Calculated properties

| crystal | space group | case | theory | remark | result |
|---|---|---|---|---|---|
| KTmO2 | R-3m | - | PBEsol+U+SOC | - | calculated electronic band gap 3.17 eV |
| IrPd3 | Pm-3m | - | PBEsol | - | VRH shear modulus G 97.37 GPa; VRH Young's modulus 258.6 GPa; elastic constant C11 333.5 GPa; elastic constant C12 208.3 GPa; elastic constant C44 131.0 GPa; ν_VRH 0.328 |
| AlTaN2O | P4mm | pressurized to 10 GPa | r2SCAN | - | bulk modulus 133 GPa |
| KH2PO3S | Cm | (001) plane strained biaxially by +3%, remaining dimensions unchanged | PBEsol | doubtful | hole effective mass (harmonic mean over directions) 7.660 m₀ |